DFT results

Crystal  Case  Functional  Remark  Result
low-cristobalite SiO2(101) carrying 4.9 single silanol (≡Si–OH) sites per nm²  etch step (*NH)SiF2(CH3) + HF(g) + H2O(g) → *NH2 + H2O(g) + SiF3(CH3)(g) (HF breaking the last Si-N back bond, with H2O as the proton's relay), 1.63 nm² cell  transition-state theory on HSE06-D3(BJ)//r2SCAN+rVV10  r2SCAN+rVV10 missed its lab check on barriers; the products lie above the transition state  log₁₀[k(25 °C)/s⁻¹] for reaction from the adsorbed complex -0.3; log₁₀[k(250 °C)/s⁻¹] for reaction from the adsorbed complex 4.7; log₁₀[k(600 °C)/s⁻¹] for reaction from the adsorbed complex 7.4
α-Al2O3(0001), hydroxylated, 15.3 bridging OH groups/nm²  reaction O-H* + Co(iPr-amd)2 → O-Co(iPr-amd)* + HiPr-amd (first ligand exchange; iPr-amd = N,N'-diisopropylacetamidinato), 1.37 nm² cell  transition-state theory on rev-vdW-DF2//r2SCAN+rVV10  r2SCAN+rVV10 missed its lab check on barriers; crowded by its periodic images; the products lie above the transition state  lg(k/s⁻¹), adsorbed state → TS, at 100 °C 5.9; lg(k/s⁻¹), adsorbed state → TS, at 200 °C 7.4; lg(k/s⁻¹), adsorbed state → TS, at 300 °C 8.3; lg(k/s⁻¹), adsorbed state → TS, at 400 °C 9.0
hydroxylated monoclinic HfO2(-111), with 2.3 terminal OH, 2.3 bridging OH and 2.3 H2O per nm²  reaction O-H* + AlMe2(OiPr) → O-AlMe(OiPr)* + CH4 (first ligand exchange), 1.31 nm² cell  transition-state theory on ωB97M-V//r2SCAN+rVV10  r2SCAN+rVV10 missed its lab check on barriers; other bonds change too  lg(k/s⁻¹), adsorbed state → TS, at 100 °C 2.2; lg(k/s⁻¹), adsorbed state → TS, at 200 °C 4.4; lg(k/s⁻¹), adsorbed state → TS, at 300 °C 5.8; lg(k/s⁻¹), adsorbed state → TS, at 400 °C 6.8
β-Si3N4(0001) terminated with 6.0 NH2 and 6.0 NH groups per nm²  reaction N-Ti(NH2)(NMe2)2* + NH3 → N-Ti(NH2)2(NMe2)* + HNMe2 (co-reactant's ligand exchange; following N-H* + Ti(NMe2)4 → N-Ti(NMe2)3* + HNMe2 and then N-Ti(NMe2)3* + NH3 → N-Ti(NH2)(NMe2)2* + HNMe2; the grafted Ti is bonded to one NH of the surface), 1.50 nm² cell  transition-state theory on HSE06-D3(BJ)//r2SCAN+rVV10  r2SCAN+rVV10 missed its lab check on barriers  log10(kf/s⁻¹) at 300 °C starting from the adsorbed pre-reaction complex 4.1; log10(kf/s⁻¹) at 400 °C starting from the adsorbed pre-reaction complex 5.4
H-saturated Si(100)-2×1 (two H per dimer, one on each Si)  reaction Si-H* + In(acac)3 → Si-In(acac)2* + Hacac (ligand exchange on a hydrogen-ended surface), 1.18 nm² cell  transition-state theory on r2SCAN+rVV10  not checked against measurements; crowded by its periodic images  log10(kf/s⁻¹) at 100 °C starting from the adsorbed pre-reaction complex -8.7; log10(kf/s⁻¹) at 200 °C starting from the adsorbed pre-reaction complex -4.2; log10(kf/s⁻¹) at 300 °C starting from the adsorbed pre-reaction complex -1.2; log10(kf/s⁻¹) at 400 °C starting from the adsorbed pre-reaction complex 1.0
clean wurtzite ZnO(10-10) surface  reaction SiH3* → SiH2* + H* (further dissociation; following SiH3(NiPr2) → SiH3* + NiPr2*; the grafted Si is bonded to one O of the surface), 1.34 nm² cell  transition-state theory on RPBE//r2SCAN+rVV10  not checked against measurements  log10(k/s⁻¹) at 100 °C 4.5; log10(k/s⁻¹) at 200 °C 6.1; log10(k/s⁻¹) at 300 °C 7.1; log10(k/s⁻¹) at 400 °C 7.8
Ge-capped Si(001)-(2×1) surface, otherwise clean  reaction SbH* → Sb* + H* (decomposition of an adsorbed fragment; the group's H moves to a surface Ge atom that is bonded to its site) bridging neighbouring atoms of two dimers in one row (Ge and Ge), 2.36 nm² cell  transition-state theory on RPBE//r2SCAN+rVV10  r2SCAN+rVV10 missed its lab check on barriers; a state with two lone dangling bonds may have a lower, spin-polarized form  log10 of the barrier-crossing rate constant (k in s⁻¹) at 400 °C 9.0; log10 of the barrier-crossing rate constant (k in s⁻¹) at 600 °C 9.9; log10 of the barrier-crossing rate constant (k in s⁻¹) at 800 °C 10.4; log10 of the barrier-crossing rate constant (k in s⁻¹) at 1000 °C 10.8
otherwise clean 2×2 reconstruction of the GaAs(111)A face  reaction C(CH3)3* → H* + CH2C(CH3)2(g) (β-hydride elimination; the group's β H atom goes to a surface As atom that is bonded to its site) at two bonded surface atoms (Ga-C(CH3)3 and bare As), 1.66 nm² cell  transition-state theory on r2SCAN+rVV10  not checked against measurements  log10(k/s⁻¹) at 400 °C -0.3; log10(k/s⁻¹) at 550 °C 2.1; log10(k/s⁻¹) at 700 °C 3.9
OH/H-terminated Ge(100)-(2×1), one of each per dimer, with all OH groups on the same side of the dimer row  reaction O-H* + TiCl4 → O-TiCl3* + HCl (first ligand exchange), 1.28 nm² cell  transition-state theory on HSE06-D3(BJ)//r2SCAN+rVV10  r2SCAN+rVV10 missed its lab check on barriers  lg(k/s⁻¹), adsorbed state → TS, at 100 °C 4.8; lg(k/s⁻¹), adsorbed state → TS, at 200 °C 6.4; lg(k/s⁻¹), adsorbed state → TS, at 300 °C 7.5; lg(k/s⁻¹), adsorbed state → TS, at 400 °C 8.2
bare Ta(110) facet  reaction Ti(NMe2)4 → Ti(NMe2)3* + NMe2* (dissociative adsorption), 1.23 nm² cell  transition-state theory on r2SCAN+rVV10  this method missed its lab check on barriers  lg(k/s⁻¹), adsorbed state → TS, at 100 °C 7.1; lg(k/s⁻¹), adsorbed state → TS, at 200 °C 8.2; lg(k/s⁻¹), adsorbed state → TS, at 300 °C 9.0; lg(k/s⁻¹), adsorbed state → TS, at 400 °C 9.5